Calculated properties

We ran DFT-r2SCAN on barium nickel chloride (BaNiCl$_{6}$) (space group R-3m) (at 1 GPa) and found that its change in volume is -3.511 %.

When Ta2Sn3S6Se4 (space group P3m1) (at 1 GPa) is calculated with r²SCAN+rVV10, the change in volume is -2.830 %.

When yttrium tungsten oxide (YWO$_{4}$) (space group I4$_{1}$/a) (at 3 GPa) is calculated with DFT-r2SCAN, the change in volume is -2.237 %.

We ran DFT-r2SCAN on TiVIr$_{6}$ intermetallic (space group P-6m2) (at 20 GPa) and found that its change in volume is -5.207 %.

When As8Te3 (space group R-3m) (at 1 GPa) is calculated with r²SCAN+D3(BJ), the change in volume is -2.529 %.

We ran DFT-r2SCAN on AgIn5 (space group I4/mcm) (at 3 GPa) and found that its change in volume is -5.268 %.

When ordered Ga$_{0.875}$Al$_{0.125}$Te$_{0.25}$Se$_{0.75}$ (space group P3m1) (at 6 GPa) is calculated with HSE06+D3, the change in volume is -13.88 %.

When B2Al5As4Bi3 (space group R3m) (at 2 GPa) is calculated with DFT-r2SCAN, the change in volume is -2.837 %.

When MnRuRhGa intermetallic (space group R3m) (at 12 GPa) is calculated with DFT-PBEsol, the change in volume is -4.554 %.

When vanadium boride (V$_{2}$B) (space group I4/mcm) (at 10 GPa) is calculated with DFT-r2SCAN, the change in volume is -3.584 %.

We ran DFT-PBEsol on Mn$_{2}$S$_{3}$ (dimanganese trisulfide) (space group R-3c) (at 6 GPa) and found that its change in volume is -5.370 %.

We ran DFT-r2SCAN on B$_{2}$Al$_{5}$P$_{7}$ (space group R3m) (at 4 GPa) and found that its change in volume is -3.695 %.

We ran DFT-r2SCAN on strontium titanium hydride (SrTiH$_{4}$) (space group R-3m) (at 4 GPa) and found that its change in volume is -5.052 %.

When Mo3S4 (space group R-3) (at 9 GPa) is calculated with DFT-r2SCAN, the change in volume is -9.145 %.

We ran DFT-r2SCAN on lanthanum nickel tin oxide (La$_{2}$NiSnO$_{6}$) (space group P4/mmm) (at 4.5 GPa) and found that its change in volume is -2.388 %.

We ran DFT-PBEsol on sodium vanadium telluride (Na$_{3}$VTe$_{4}$) (space group R3m) (at 4.5 GPa) and found that its change in volume is -14.04 %.

We ran DFT-r2SCAN on Mn$_{2}$RuGa intermetallic (space group P4/mmm) (at 4 GPa) and found that its change in volume is -2.446 %.

We ran DFT-r2SCAN on strontium scandium carbide (Sr$_{4}$Sc$_{2}$C) (space group I4$_{1}$/amd) (at 1.5 GPa) and found that its change in volume is -5.738 %.

We ran DFT-PBEsol on iron cobalt platinum nitride (FeCo$_{2}$PtN) (space group P4/mmm) (at 12 GPa) and found that its change in volume is -4.098 %.

We ran DFT-HSE06 on Al$_{2}$SSe$_{2}$ (space group I4$_{1}$md) (at 2 GPa) and found that its change in volume is -6.120 %.

We ran DFT-HSE06 on lead cadmium fluoride (PbCdF$_{4}$) (space group P4/mmm) (at 15 GPa) and found that its change in volume is -12.04 %.

When Ta$_{5}$CN$_{4}$ (space group R-3m) (at 1.5 GPa) is calculated with DFT-r2SCAN, the change in volume is -0.445 %.

When COS (carbon oxysulfide) (space group R3m) (at 4.5 GPa) is calculated with HSE06+D3, the change in volume is -28.54 %.

When GePbC2 (space group P3m1) (at 2 GPa) is calculated with r²SCAN+rVV10, the change in volume is -2.057 %.